transition-state theory on ωB97M-V//r2SCAN+rVV10 predicts that the reaction Ru(tmm)(CO)3 → Ru(tmm)(CO)2* + CO (Ru(tmm)(CO)3 = tricarbonyl(trimethylenemethane)ruthenium) at a full inhibitor layer of trichloro(propyl)silane (bound by Si(nPr)Cl3 + H* → SiC3H7Cl2* + HCl; 2.6 per nm²) on amorphous Si3N4 with surface densities of 4.3 NH2 and 4.3 NH per nm² (at a gas pressure of 10 Pa, in a 1.16 nm² simulation cell) (remark: not checked against measurements; a higher saddle may lie on the way; from a constrained structure, not a true saddle; its edge-sharing tetrahedra may be unusually reactive; one patch of a glass that a learned potential made; the slab has a lower form; with estimated vibrations) has an Arrhenius activation energy for reaction from the adsorbed state (250 °C) of 2.20 eV, a log10 k_fwd (k_fwd in s⁻¹, adsorbed reactant) at 250 °C of -7.7, a log10(k_rev/s⁻¹) at 250 °C of 5.4 and a log10 of the reactive sticking probability at 250 °C of -19.7.
transition-state theory on ωB97M-V//r2SCAN+rVV10 predicts that the reaction O-H* + acetone → O-(acetone·H)* on amorphous SiO2 with 4.1 OH per 100 Å² of surface (at a gas pressure of 10 Pa, in a 1.45 nm² simulation cell) (remark: r2SCAN+rVV10 missed its lab check on sticking probabilities; one patch of a glass that a learned potential made; the slab has a lower form) has an Arrhenius activation energy for reaction from the adsorbed state (250 °C) of 1.49 eV, a log10 k_fwd (k_fwd in s⁻¹, adsorbed reactant) at 250 °C of -2.6, a log10(k_rev/s⁻¹) at 250 °C of 4.2 and a log10 of the one-way (forward) rate per site in s⁻¹ at 250 °C, with no reverse reaction of -5.7.
transition-state theory on optB88-vdW//r2SCAN+rVV10 predicts that the reaction AlMe3 → C3H8Al* + H* (by C-H scission; AlMe3 = trimethylaluminium) on W (110), bare (at a gas pressure of 10 Pa, in a 1.13 nm² simulation cell) (remark: r2SCAN+rVV10 missed its lab check on sticking probabilities; a lower path may exist; with estimated vibrations) has an Arrhenius activation energy for reaction from the adsorbed state (250 °C) of 0.45 eV, a log10 k_fwd (k_fwd in s⁻¹, adsorbed reactant) at 250 °C of 9.3, a log10(k_rev/s⁻¹) at 250 °C of 4.0 and a log10 of the reactive sticking probability at 250 °C of 0.0.
transition-state theory on r2SCAN+rVV10 predicts that the reaction Ru(EtCp)2 → C14H17Ru* + H* (by C-H scission; Ru(EtCp)2 = bis(ethylcyclopentadienyl)ruthenium) at a full inhibitor layer of methanesulfonic acid (bound by MeSO3H → CH3SO3* + ½ H2; 5.7 per nm²) on Ru (0001), bare (at a gas pressure of 10 Pa, in a 1.57 nm² simulation cell) (remark: not checked against measurements; an inhibitor lifts off the surface, over an unknown barrier; includes a rearrangement of the surface; the inhibitors move aside, over an unknown barrier; with estimated vibrations) has an Arrhenius activation energy for reaction from the adsorbed state (250 °C) of 2.09 eV, a log10 of the pre-exponential factor for the reaction from the adsorbed state in s⁻¹ at 250 °C of 12.8, a log10 k_fwd (k_fwd in s⁻¹, adsorbed reactant) at 250 °C of -7.3, a log10(k_rev/s⁻¹) at 250 °C of 6.6 and a log10 of the reactive sticking probability at 250 °C of -18.5.
transition-state theory on rev-vdW-DF2//r2SCAN+rVV10 predicts that the reaction Mo(CO)6 → Mo(CO)5* + CO at a full inhibitor layer of trichloro(propyl)silane (bound by Si(nPr)Cl3 + H* → SiC3H7Cl2* + HCl; 2.7 per nm²) on amorphous Al2O3 with 7.2 OH per 100 Å² of surface (at a gas pressure of 10 Pa, in a 1.11 nm² simulation cell) (remark: not checked against measurements; a higher saddle may lie on the way; one patch of a glass that a learned potential made; the slab has a lower form; with estimated vibrations) has an Arrhenius activation energy for reaction from the adsorbed state (250 °C) of 3.57 eV, a log10 k_fwd (k_fwd in s⁻¹, adsorbed reactant) at 250 °C of -22.1, a log10(k_rev/s⁻¹) at 250 °C of 9.6 and a log10 of the reactive sticking probability at 250 °C of -33.8.
transition-state theory on HSE06-D3(BJ)//r2SCAN+rVV10 gives the reaction O-H* + MoCl5 → O-MoCl4* + HCl at a full inhibitor layer of (dimethylamino)trimethylsilane (bound by SiMe3(NMe2) + H* → SiC3H9* + C2H7N; 2.5 per nm²) on amorphous HfO2 with 6.7 OH per 100 Å² of surface (at a gas pressure of 10 Pa, in a 1.19 nm² simulation cell) (remark: not checked against measurements; from a constrained structure, not a true saddle; one patch of a glass that a learned potential made; with estimated vibrations) an Arrhenius activation energy for reaction from the adsorbed state (400 °C) of 0.41 eV, a log10 k_fwd (k_fwd in s⁻¹, adsorbed reactant) at 400 °C of 7.7 and a log10 of the reactive sticking probability at 400 °C of -2.9.
transition-state theory on r2SCAN+rVV10 gives the reaction HfCpCl3 → Hf(C5H5)Cl2* + Cl* (HfCpCl3 = trichloro(cyclopentadienyl)hafnium) on hydroxylated ZrO2(-111) in the monoclinic phase, with 4.5 bridging OH/nm² (at a gas pressure of 10 Pa, in a 1.33 nm² simulation cell) (remark: this method missed its lab check on sticking probabilities; includes a rearrangement of the surface) an Arrhenius activation energy for reaction from the adsorbed state (250 °C) of 0.80 eV, a log10 of the pre-exponential factor for the reaction from the adsorbed state in s⁻¹ at 250 °C of 12.3, a log10 k_fwd (k_fwd in s⁻¹, adsorbed reactant) at 250 °C of 4.6 and a log10 of the one-way (forward) rate per site in s⁻¹ at 250 °C, with no reverse reaction of 4.0.